First-principles data

Compound; Space group; System; Method; Density of states within about 0.2 eV of the Fermi level [states/eV per atom]; Energy relative to the unstrained cell [meV/atom]; Mean in-plane stress, positive in tension [GPa]
hexagonal BaAuSn; P6₃/mmc; +0.75% (112̄0) biaxial strain; PBEsol; 1.070; 0.585; 0.402